Computed values

We ran GGA-PBEsol on ZrHfC₂O₈ [I4̄m2, no. 119] (at p = 3 GPa) and found that its average electron effective mass is 1.64 m_e.
We ran MACE-MPA-0 (machine-learned potential) on Pd₂Pt₃Fe [Pmmm, no. 47] and found that its lowest zone-centre optic mode frequency (negative when imaginary) is 32.07 1/cm.